DFT results

## BaTmFe₄O₇ in P2₁
r²SCAN+U shifted to the HSE06 gap results
refractive index at 589 nm at 42° to the c axis: 2.16
principal refractive index at 589 nm (43° from a): 2.27
nb(589 nm): 2.31

## NaNpBr₄ in Imma
r²SCAN+rVV10 shifted to the HSE06 gap results
real part of the refractive index for E ∥ a at 589 nm: 1.77
nb(589 nm): 1.90
real part of the refractive index for E ∥ c at 589 nm: 1.84

## BiAs3Se6 in P21/m
r²SCAN+rVV10 shifted to the HSE06 gap results
real part of the refractive index for E ∥ c at 589 nm: 4.14
index of refraction for 589 nm light polarized perpendicular to the bc-plane: 5.27
nb(589 nm): 5.64

## Bi₂ZnMnO₆ in R3
r²SCAN+U shifted to the HSE06 gap results
no(589 nm): 2.76
real part of the refractive index for E ∥ c at 589 nm: 2.68

## Sr2ZrTiO6 in P4mm
r²SCAN shifted to the HSE06 gap results
no(589 nm): 2.12
real part of the refractive index for E ∥ c at 589 nm: 2.11

## Li₂BaHfCl₈ in C2/m
r²SCAN+rVV10 shifted to the HSE06 gap results
nb(589 nm): 1.76
n(589 nm) nearly ⊥ ab: 1.78
principal refractive index at 589 nm (5° from a): 1.81

## C₁₂H₂₁CuN₂Si in P1̄
r²SCAN+rVV10 shifted to the HSE06 gap results
principal refractive index at 589 nm (44° from a): 1.64
index of refraction at 19° to the b-axis for a wavelength of 589 nm: 1.78
refractive index at 589 nm at 37° to the c axis: 1.88

## TlCeNiF₆ in P3̄1c
r²SCAN+U shifted to the HSE06 gap results
no(589 nm): 1.55
real part of the refractive index for E ∥ c at 589 nm: 1.53

## Na2BaTi2Si4O14 in Ima2
r²SCAN shifted to the HSE06 gap results
real part of the refractive index for E ∥ a at 589 nm: 1.72
nb(589 nm): 1.72
real part of the refractive index for E ∥ c at 589 nm: 1.82
measured: refractive index = 1.727 (batisite, at 589 nm, least principal value), refractive index = 1.789 (batisite, at 589 nm, greatest principal value)

## Pm2GaSbO7 in Imma
r²SCAN shifted to the HSE06 gap results
real part of the refractive index for E ∥ a at 589 nm: 2.03
nb(589 nm): 2.01
real part of the refractive index for E ∥ c at 589 nm: 2.02

## C16H15AgClN3 in P-1
r²SCAN+rVV10 shifted to the HSE06 gap results
index of refraction at 40° to the b-axis for a wavelength of 589 nm: 1.67
principal refractive index at 589 nm (35° from a): 1.88
refractive index at 589 nm at 46° to the c axis: 2.11

## ordered W₀.₅Mo₀.₅Se₂ in P6̄m2
r²SCAN shifted to the HSE06 gap with spin–orbit coupling results
no(589 nm): 4.69
real part of the refractive index for E ∥ c at 589 nm: 3.34